Computed values

YCuSn2 intermetallic in P21/m / r²SCAN / net moment 0.00 μB per atom
NbMo5 intermetallic in Cmmm / r²SCAN / net moment 0.00 μB per atom
Ca2MnTaO6 (calcium manganese tantalum oxide) in P21/m / r²SCAN / net moment 0.00 μB per atom
Sc2S3 (scandium sulfide) in C2/m / r²SCAN / net moment 0.00 μB per atom
Cd2Ga2Se5 (cadmium gallium selenide) in P21 / r2SCAN+rVV10 / net moment 0.00 μB per atom
cubic CdF2 / r²SCAN / net moment 0.00 μB per atom
SrInAl in C2/m / r²SCAN / net moment 0.00 μB per atom
MnVTe3 (manganese vanadium telluride) in P21/m / r²SCAN / net moment 1.20 μB per atom